Mg3Ti3In2 (Amm2) | r²SCAN | mean Mg Bader volume 7.3 Å3 | mean Ti Bader volume 20.7 Å3 | mean In Bader volume 37.3 Å3